| compound | system | functional | remark | mean energy of the lowest Ti d level in the conduction band (above the valence band edge) [eV] | bottom of the lowest Ti d level in the conduction band (above the valence band edge) [eV] | top of the lowest Ti d level in the conduction band (above the valence band edge) [eV] | filling of the lowest Ti d level in the conduction band [%] | share on Ti of the lowest Ti d level in the conduction band [%] |
|---|---|---|---|---|---|---|---|---|
| titanium-doped R3m InGaZnO4 with a dopant concentration of 1.4×10²¹ cm⁻³ (11.1% of the gallium sites) | Ga and Zn on separate crystal planes, periodically arranged neutral dopants, cell fixed to the undoped r2SCAN one, spin-orbit interaction omitted | TASK on r2SCAN geometries | not checked against measurements; dopant states pin the Fermi level, so the carrier count is an estimate | 3.91 | 3.84 | 3.93 | 6 | 79 |